Computed values

## TlCu2TcCl8 [P-1]
r2SCAN+U+rVV10 results
electrons per atom (filled shells, Tl 6s): 2.0
band centre from the valence band top (filled shells, Tl 6s): -3.58 eV
electrons per atom (filled shells, Tl 6p): 0.7
electrons per atom (filled shells, Cu 3d): 9.6
band centre from the valence band top (filled shells, Cu 3d): -2.65 eV
electrons per atom (filled shells, Tc 4d): 5.1

## tetragonal radium lead fluoride RaPb₃F₈ [I4/mmm]
r2SCAN shifted to the HSE06 gap results
onset of direct absorption at 1 per μm: 5.97 eV
theoretical onset above band gap: 0.26 eV
onset of direct absorption at 10 per μm: 6.18 eV
direct absorption at 589 nm: 0.00 per μm
efficiency of an ideal solar cell 0.5 μm thick by direct absorption: 0.0 %

## orthorhombic cesium lead neptunium chloride CsPbNpCl₆ [Imma]
r2SCAN+U results
mean Bader basin volume (Cs): 44.0 Å³
mean Bader basin volume (Pb): 24.8 Å³
mean Bader basin volume (Np): 21.2 Å³
mean Bader basin volume (Cl): 36.9 Å³

## NaPb2MoF8 [P2/m]
r2SCAN+U results
electron density of states mass: 0.98 m_e
effective density of conduction states at 300 K: 2.4e+19 per cm³
distance to the next conduction band of its spin: 0.55 eV
hole mass: 3.5 m_e
hole density of states mass: 4.7 m_e
effective density of valence states at 300 K: 2.6e+20 per cm³

## hexagonal strontium silicide Sr₃Si₅ [P6̄2m]
r2SCAN results
plasma frequency: 2.51 eV
rms Fermi velocity: 4.27 ×10⁵ m/s
resistivity times mean free path: 35.8 ×10⁻¹⁶ Ω m²
lowest plasma frequency: 2.42 eV
highest plasma frequency: 2.68 eV
resistivity times mean free path along best axis: 31.6 ×10⁻¹⁶ Ω m²

## Cu2ScCrO4 [P-3m1]
r2SCAN+U results
hole mass (in the ab plane): 2.3 m_e
hole mass (along c): 15 m_e

## monoclinic potassium holmium scandium sulfide K₂HoScS₄ [P2/m]
r2SCAN results
distance to the next valence band: 0.01 eV

## SrCu4TiO(PO4)4 [P4212]
r2SCAN+U results
Curie Weiss temperature: -11 K

## Ti3Fe2Be [P4/mmm]
r2SCAN results
interband ε2 (0.5 eV): 40
interband ε2 (0.75 eV): 33
interband ε2 (1 eV): 25
interband ε2 (1.25 eV): 24
interband ε2 (1.5 eV): 29
interband ε2 (2 eV): 34

## C10H12CdO8 [C2/c]
r2SCAN+rVV10 results
elastic constant (C46): 3.8 GPa

## rhombohedral Sc₃O₇As [R3m]
HSE06 results
theoretical least direct gap: 6.44 eV
theoretical band gap with spin-orbit coupling: 6.25 eV

## monoclinic barium yttrium fluoride BaY₂F₈ [C2/m]
r2SCAN results
field gradient Vzz (Ba): 3.70 ×10²¹ V/m²
field gradient's asymmetry (Ba): 0.36
quadrupole coupling size (Ba): 21.1 MHz
highest NQR line (Ba): 10.8 MHz
field gradient Vzz (Y): 4.03 ×10²¹ V/m²
field gradient's asymmetry (Y): 0.09

## hexagonal Y₄GaC₂Bi [P6̄m2]
r2SCAN results
field gradient Vzz (Ga): -21.7 ×10²¹ V/m²
field gradient's asymmetry (Ga): 0.00
quadrupole coupling size (Ga): 89.6 MHz
highest NQR line (Ga): 44.8 MHz
field gradient Vzz (C): 0.48 ×10²¹ V/m²
field gradient's asymmetry (C): 0.00

## Th6Mn23-type Zr6Fe23 [Fm-3m]
r2SCAN results
shear modulus: 65.1 GPa
Young's modulus: 170 GPa
Poisson ratio: 0.31
density: 7.50 g/cm³
hydrostatic bulk modulus: 147 GPa
universal anisotropy index: 0.12

## tetragonal Hf-Ni-Pd compound HfNiPd [I4mm]
r2SCAN results
mean interband ε2 from 800 to 2500 nm: 21

## orthorhombic Ti-Mo-Ga compound Ti₂MoGa₃ [Cmmm]
r2SCAN results
energy of formation: -0.41 eV per atom